Computed values

rock-salt CsF by r²SCAN+rVV10 => net magnetization 0.00 μ_B/atom
Cu3Ba2Si (P6/mmm) by r²SCAN => V/N 25.1 A^3/atom